Simulation summary

Task: estimate the r2SCANh result for Ca7PdGa16Se16S16 (space group P2).
Answer: net magnetic moment 0.00 μB per atom

Task: estimate the r2SCAN+rVV10 result for PdTe4 (space group Pmna).
Answer: shear modulus 11 GPa and Young's modulus 31 GPa

Task: estimate the r2SCAN+rVV10 result for FLaO12Rb2Sb4 (space group C2/m).
Answer: density 4.89 g/cm³ and cohesive energy 4.68 eV/atom

Task: estimate the r2SCAN result for LiN4Ta3 (space group P-3m1).
Answer: density 11.99 g/cm³, energy above competing phases 260 meV/atom, cohesive energy 6.69 eV/atom and states at Fermi level 0.05 per eV per atom